formula, space group, system, method, remark, nuclear quadrupole coupling constant (NQCC) of gallium-69 [MHz], EFG asymmetry parameter η, integrated spin magnetization in the atom's Voronoi volume [electrons], net s-electron spin within the atom's projector augmented-wave sphere [electrons], l = 1 component of the spin population in the atom's PAW sphere [electrons], integrated d spin density inside the atomic PAW sphere [electrons]
wurtzite GaN, "P63mc, #186", "(F_N–V_Ga) defect complex, charge +1, spin 1, about Cs symmetry, nucleus: Ga with 4 N at 1.93 to 1.94 Å, 1.93 Å from the atom with the most spin, mean of 2 alike", HSE06, the ground state is unsure, 6.91, 0.57, -0.001, -0.005, -0.009, 0.010